- TiGe (P63/mmc), (0001) surface, 12.7 Å film: DFT (PBE) average nearest-neighbour interatomic distance 2.527 Å, film thickness measured between the outermost atomic centers 10.33 Å, shortest interatomic contact 2.477 Å
- ordered Cd0.25Zn0.75Se0.75Te0.25 (Pmm2, no. 25), Cl on the Se site (ClSe) (site 2 of 3), site fraction 1/12: DFT (PBE) a 4.239 Å, lattice constant b 4.231 Å, unit-cell parameter c 12.02 Å, average distance from the dopant site to its 4 nearest neighbors 2.763 Å, atomic volume change ΔΩ/Ω0 1.587 %
- monoclinic zirconium oxide(010) surface (P2_1/c, no. 14), 7.9 Å thick film: HSE06@PBE ionization potential 4.91 eV
- NbWMo (Fmm2, no. 42): DFT (PBEsol) a 3.175 Å, lattice constant b 4.509 Å, unit-cell parameter c 13.47 Å, theoretical density 12.83 g/cm³, average nearest-neighbour interatomic distance 2.714 Å, shortest interatomic contact 2.692 Å
- α-cristobalite silicon dioxide (P4_12_12, no. 92): HSE06@PBE calculated energy band gap 7.63 eV; vs lab value: SiO2 (amorphous, fused silica): band gap 9.0 eV (298 K)
- NiCu(11-20) surface (P-6m2, no. 187), 8.6 Å thick film: DFT (PBE) work function Φ 4.53 eV
- RhNiAl2(110) surface (P4/mmm, no. 123), 4.2 Å thick film: revPBE average DOS within approximately ±0.2 eV of the Fermi level 0.577 states/eV per atom
- α-quartz germanium oxide(0001) surface, 7.5 Å thick film: HSE06 hybrid DFT EA 4.84 eV
- IrCo, (001) surface slab, ~9 Å thick ({311} of the parent cubic lattice), outermost Ir replaced by Pt: DFT (PBE) work function Φ 5.14 eV
- fluorite-type titanium dihydride, O on the H site (OH), site fraction 1/16: r2SCAN meta-GGA average DOS within approximately ±0.4 eV of the Fermi level 0.440 states/eV per atom
- ordered In0.5Al0.5Bi (Amm2, no. 38): DFT (PBEsol) average DOS within approximately ±0.2 eV of the Fermi level 0.361 states/eV per atom, mean magnitude of the group velocity on the Fermi surface 9.646 10⁵ m/s
- rutile vanadium dioxide(100) surface (P4_2/mnm, no. 136), 11.3 Å thick film: DFT (PBE) net magnetic moment μ 0.33 μB/atom